Computed values

| Formula | Symmetry | Functional | Remark | Result | lab value |
|---|---|---|---|---|---|
| BaPbTi2O6 | Pmm2 | PET-OMat-S (machine-learned potential) | doubtful: it relaxed to a cell whose proportions differ from the given one's by over 8% | mean lattice thermal conductivity at 300 K 3.744 W/(m K); mean lattice thermal conductivity at 300 K with a single isotope of each element 3.753 W/(m K) | - |
| ordered In0.5Ga0.5As | Pmc2_1 | GGA-PBEsol | - | lowest optical phonon at the zone centre (negative if imaginary) 40.07 cm⁻¹; mean lattice thermal conductivity at 300 K 14.45 W/(m K); mean lattice thermal conductivity at 300 K with a single isotope of each element 14.51 W/(m K) | In0.5Ga0.5As (alloy, F-43m): thermal conductivity = 0.05 W/(cm K) (polycrystal, lattice part, minimum of the alloy series) |